Computed values

At the r2SCAN+rVV10 level, trigonal Cd2Zn4Se3Te3 (P3m1, trigonal) shows a formation energy of -0.61 eV per atom.

According to RPA@r2SCAN, tetragonal Ti4Cr (I4/m, tetragonal) has a formation energy of 0.07 eV per atom.

At the DFT (r2SCAN) level, orthorhombic CoRh (Amm2, orthorhombic) (remark: doubtful) shows a formation energy of 0.01 eV per atom.

According to DFT (r2SCAN), rhombohedral Li4CaN2 (R-3m, rhombohedral) (remark: doubtful) has a formation energy of -0.34 eV per atom.